Calculated properties

* single layer Pb₂SeTe of SnS type (upper: Pb and Se, lower: Pb and Te), uniform ferroelectric switching at fixed lattice constants, s = path length over every atom: r2SCAN+rVV10 (remark: not checked against measurements) polar displacement of the metal atoms along the armchair direction at s = 0.06 Å 0.15 Å, polar displacement of the metal atoms along the armchair direction at s = 0.12 Å 0.12 Å, polar displacement of the metal atoms along the armchair direction at s = 0.19 Å 0.08 Å, polar displacement of the metal atoms along the armchair direction at s = 0.25 Å 0.04 Å, polar displacement of the metal atoms along the armchair direction at s = 0.32 Å -0.02 Å, polar displacement of the metal atoms along the armchair direction at s = 0.39 Å -0.07 Å